| formula | symmetry | system | method | result |
|---|---|---|---|---|
| Sb2Se3 | Pnma | sheet, 1 layer | PBE+D3(BJ) | mean distance to the closest neighbouring atom 2.717 Å; z_max − z_min of the atomic positions 6.280 Å; lattice parameter along the a axis 3.991 Å; length of lattice vector b 9.681 Å |
| ilmenite NaSbO3 | R-3 | (10-11) surface, 13.5 Å film | GGA-PBE | mean distance to the closest neighbouring atom 2.056 Å; film thickness (nucleus to nucleus) 13.16 Å; min. internuclear distance 1.867 Å |
| (110)-oriented LaCu2In surface | Fm-3m | t_film = 9.6 Å | GGA-PBEsol | mean distance to the closest neighbouring atom 2.772 Å; film thickness (nucleus to nucleus) 8.021 Å; min. internuclear distance 2.719 Å |
| (001)-oriented Pt3Au surface | C2/c | t_film = 4.6 Å | GGA-PBEsol | mean distance to the closest neighbouring atom 2.718 Å; film thickness (nucleus to nucleus) 2.676 Å; min. internuclear distance 2.697 Å |